At the r²SCAN level, NaZn2Ta2F15 (P2/c, no. 13) shows a shear modulus G of 10 GPa and a Young's modulus (Y) of 24 GPa.
At the PBEsol level, LiCo2Ni6Ga9As2 (P2/m, no. 10) shows a shear modulus G of 67 GPa and a Young's modulus (Y) of 172 GPa.
According to r²SCAN, InGa2AlO6 (P21/m, no. 11) has a shear modulus G of 71 GPa and a Young's modulus (Y) of 187 GPa.
According to r²SCAN+rVV10, InGaS2 (R3m, no. 160) has a shear modulus G of 20 GPa and a Young's modulus (Y) of 49 GPa.
According to r²SCAN, Ni4GaSi7 (Cm, no. 8) has a shear modulus G of 96 GPa and a Young's modulus (Y) of 242 GPa.
At the r²SCAN level, Ba10O(PO4)6 (P-6, no. 174) shows a shear modulus G of 29 GPa and a Young's modulus (Y) of 75 GPa.
According to r²SCAN, Ag20Bi3RuF32 (I-42m, no. 121) has a shear modulus G of 5 GPa and a Young's modulus (Y) of 15 GPa.
At the r²SCAN+rVV10 level, Ba2BiInS5 (Cmc21) shows a shear modulus G of 23 GPa and a Young's modulus (Y) of 60 GPa.